DFT results

Ca2MgRuO6 (calcium magnesium ruthenium oxide) (P2_1/c), temp. 300 K | r²SCAN | κ_L: 5.2 W/mK | lattice contribution to thermal conductivity in the isotopically pure limit: 5.3 W/mK | lattice thermal conductivity including grain-boundary scattering (100 nm grains): 3.8 W/mK | phononic thermal diffusivity: 1.8 mm²/s | volumetric heat capacity at constant volume: 2.86 MJ/(m³ K) | anharmonic phonon linewidth as a percentage of phonon frequency (weighted by heat capacity): 2.0
NiP2O6 (C2/c), temp. 300 K | r²SCAN+U | grain-interior phonon thermal conductivity parallel to a at 100 nm grain size: 4.4 W/mK | lattice thermal conductivity κ_L of an individual 100 nm crystallite along the b axis: 3.9 W/mK | lattice thermal conductivity along the c axis within a single 100 nm grain: 9.9 W/mK